According to DFT (LDA), the (110) surface of NbFeSb (space group F-43m) (10.4 Å film) has a work function of 4.39 eV.
According to DFT (LDA), Co3Pd4 (100) (space group C2/m) (15.7 Å film) has a work function of 5.13 eV.